Formula; Symmetry; System; Theory; Result
neodymium oxysulphide (Nd2O2S); P-3m1; -; r²SCAN; isochoric specific heat at 298 K 0.305 J/(g K)
Y3SbO7; Cmcm; positive charge carriers (holes); r2SCAN + SOC; "highest power factor over relaxation time (300 K) 6.6 ×10¹⁰ W/(m K² s); highest power factor over relaxation time (600 K) 16 ×10¹⁰ W/(m K² s); highest power factor over relaxation time (900 K) 22 ×10¹⁰ W/(m K² s)"
Zn3In2S6; P3m1; positive charge carriers (holes); HSE06 + SOC; "Seebeck coefficient at 600 K (doping 1e+18 per cm³) 592 μV/K; Seebeck coefficient at 600 K (doping 1e+19 per cm³) 397 μV/K; Seebeck coefficient at 600 K (doping 1e+20 per cm³) 203 μV/K; Seebeck coefficient at 600 K (doping 1e+21 per cm³) 26 μV/K"
CuAuF4; P-1; -; r²SCAN; "rms displacement along one axis at 0 K (Cu) 0.047 Å; rms displacement along one axis at 0 K (Au) 0.036 Å; rms displacement along one axis at 0 K (F) 0.069 Å"